{"formula": "Os₇W", "sg": "P-6m2, No. 187", "xc": "r2SCAN", "cell volume per atom [Å^3/atom]": 14}
{"formula": "AlBF₄S", "sg": "P-1, No. 2", "xc": "r²SCAN+rVV10", "D_calc [g/cm³]": 2.52, "E_compound − E_competing phases [meV/atom]": 45, "E_coh per atom [eV/atom]": 5.26}
{"formula": "Al₅Au₂Mg₃", "sg": "P-1, No. 2", "xc": "r2SCAN", "formation energy from the elements [eV/atom]": -0.3}
{"formula": "LiAlMo4O8", "sg": "Pmc21", "xc": "r²SCAN+U", "D_calc [g/cm³]": 5.57, "E_compound − E_competing phases [meV/atom]": 46}
{"formula": "CoFe₃In₃O₁₂Sn", "sg": "Cmc2₁, No. 36", "xc": "r²SCAN+U", "cell volume per atom [Å^3/atom]": 12}
{"formula": "RbKPt", "sg": "P63/mmc", "xc": "the relaxation of a second structure type (r²SCAN)", "DFT-calculated bandgap E_g of the half-Heusler polymorph [eV]": 1.71}
{"formula": "CNb₃", "sg": "P2₁/m, No. 11", "xc": "r2SCAN", "net magnetic moment μ [Bohr magnetons per atom]": 0.0}
{"formula": "MgB₂O₄ (magnesium metaborate)", "sg": "C2/c, No. 15", "xc": "derived from r²SCAN and from AFQMC on cohesion (with the RPA's size correction)", "volumetric cohesive energy E_coh/V from auxiliary-field QMC [eV/Å³]": 0.807}
{"formula": "AlC₂Ca", "sg": "P2₁/m, No. 11", "xc": "r²SCAN+rVV10", "calculated E_g [eV]": 0.3}
{"formula": "HgTe (mercury telluride)", "sg": "Pnma, No. 62", "xc": "rev-vdW-DF2", "net magnetic moment μ [Bohr magnetons per atom]": 0.0}
{"formula": "Au₅FGe₃", "sg": "P1, No. 1", "xc": "r2SCAN", "cell volume per atom [Å^3/atom]": 19}
{"formula": "Mn3RuGaSb5", "sg": "P21/c", "xc": "r²SCAN+rVV10", "D_calc [g/cm³]": 7.52, "E_compound − E_competing phases [meV/atom]": 87, "E_coh per atom [eV/atom]": 3.59, "N(E_F) [per eV per atom]": 0.40}
{"formula": "half-Heusler LuPtSb", "sg": "F-43m", "xc": "r²SCAN+rVV10", "cell volume per atom [Å^3/atom]": 23}
{"formula": "CoO₂Zn", "sg": "P-4m2, No. 115", "xc": "r²SCAN+U", "largest atomic magnetic moment [Bohr magnetons]": 2.46, "saturation magnetisation μ_0M_s [T]": 0.00, "energy of the lowest non-ferromagnetic order relative to the ferromagnetic state [meV per magnetic atom]": -42}
{"formula": "GePd₆Sb₂", "sg": "P-62m, No. 189", "xc": "r2SCAN", "energy released in the reaction with solid sulfur [eV per S atom]": 0.48, "first-stage gravimetric S uptake capacity [%]": 13.4}
{"formula": "Cr₂CsO₆Os", "sg": "P312, No. 149", "xc": "r²SCAN with spin-orbit coupling, self-consistent", "MCA constant K from self-consistent r2SCAN calculations [MJ/m³]": 14.57, "magnetocrystalline anisotropy energy (MAE) per magnetic atom from self-consistent r²SCAN calculations [meV]": 5.005}